r2SCAN+rVV10 + transition-state theory with a kT/h prefactor predicts that the •Si≡Si3 defect near the HfSiO$_{4}$/Si(001) interface (0.6 Å into the Si from interface 1, the upper (001) face of Si against HfSiO4, total charge 0, reaction: Si-H + H′2 → Si-H′ + HH′) (remark: one path at one site in one model; the same calculation in HSE06 missed its lab check) has a log10 of the zero-point-corrected forward rate per second (at 125 °C) of -7.4, a log10 of the zero-point-corrected forward rate per second (at 400 °C) of 1.1, a log10 of the zero-point-corrected reverse rate per second (at 125 °C) of -7.4 and a log10 of the zero-point-corrected reverse rate per second (at 400 °C) of 1.2.
LC-ωPBE + transition-state theory with a kT/h prefactor gives a threefold-coordinated Si atom with one dangling bond and three O neighbours, near the interface between SiO$_{2}$ and Si(001) (3.1 Å into the amorphous SiO2 from interface 1, total charge 0, reaction: Si• + HCl → Si-Cl + H) (remark: one path at one site in one model; not checked against measurements) a log10 of the zero-point-corrected forward rate per second (at 125 °C) of 5.1, a log10 of the zero-point-corrected forward rate per second (at 400 °C) of 8.5, a log10 of the zero-point-corrected reverse rate per second (at 125 °C) of -1.8 and a log10 of the zero-point-corrected reverse rate per second (at 400 °C) of 4.4.